We ran PBE on Cr3Fe (Fm-3m) (remark: not the ground state; doubtful) and found that its energy of mixing from Cr and Fe in the Im-3m structure is 113.8 meV/atom.